At the DFT (PBEsol) level, CoNi4Ru3 (No. 35) shows a total magnetic moment per atom of 0.17 μ_B/atom.
At the DFT (r2SCAN) level, Sr2Hf2ZrO8 (No. 12) (with the lattice vectors of Ba2Hf2ZrO8) shows an electron effective mass of 1.34 m₀.
According to DFT (PBEsol), ZrTa7C4 (Pm) has a V/N of 13.9 Å³/atom.
According to DFT (r2SCAN), Zr4In2AlGa (No. 65) (biaxial ε∥ = -2%, (001) plane) has an average in-plane stress (tensile positive) of -4.263 GPa.
According to DFT (r2SCAN), Tl2AuI3Br2 (No. 2) (remark: doubtful) has an electron effective mass of 0.17 m₀.
At the DFT (PBEsol) level, BaAu2Ge (No. 194) (with the lattice vectors of BaNi2Ge) shows a density of states N(E) averaged over approximately EF ± 0.2 eV of 0.411 states/eV per atom.
At the vdW-DF level, L12 PdCu3 (ε_[001] = +1%, uniaxial) shows a density of states N(E) averaged over approximately EF ± 0.2 eV of 0.353 states/eV per atom and a mean Fermi speed of 7.491 10⁵ m/s.
According to MS-B86bl, HfNbS3Te (No. 156) (ε_[1-100] = +1.5%, uniaxial) has a calculated energy band gap of 0.00 eV.
At the DFT (PBEsol) level, SnSi5 (P2/c) shows a Hill-averaged shear modulus GH of 51.96 GPa, an aggregate Young's modulus Y (VRH) of 128.4 GPa, a Poisson's ratio (Hill) of 0.236, an empirically predicted hardness HV of 7.846 GPa, a polycrystalline longitudinal sound velocity of 6.801 km/s and a transverse acoustic velocity vT in polycrystalline form of 3.998 km/s.
According to OFR2, BaSrFe2O6 (No. 123) (shear strain of +4.5% between the [001] and [100] directions) has a total magnetic moment per atom of 0.73 μ_B/atom.
At the HSE06+D3 level, C9H8BrNO2 (No. 2) (pressure: 4 GPa) shows a calculated smallest valence-to-conduction band gap at the same k-point of 2.486 eV and a harmonic mean of the directional hole effective masses of 0.979 m₀.
According to SCAN+rVV10, Ba6Ni5O15 (No. 155) has a largest local spin magnetic moment μ_spin of 1.647 Bohr magnetons.
According to DFT (PBEsol), LaOs2Ge2 (I4/mmm) (on the lattice of PuOs2Ge2) has an average nearest-neighbour interatomic distance of 2.580 Å and a mean distance d_avg of the 16 nearest atoms from the La site of 3.233 Å.
According to DFT (r2SCAN), Mg2MnCl6 (C2/m) (no spin) (remark: doubtful: it includes the strain energy of another functional's geometry) has an energy relative to the FM-initialized state of 3309 meV per Mn atom.
According to hybrid DFT (HSE06), Pt2Ni3Al5 (No. 12) (biaxial ε∥ = +3%, (001) plane) has a V/N of 13.4 Å³/atom.
At the OFR2 level, VPt3Zn2 (No. 123) (biaxial ε∥ = -1.6%, (001) plane) shows a density of states N(E) averaged over approximately EF ± 0.2 eV of 0.500 states/eV per atom.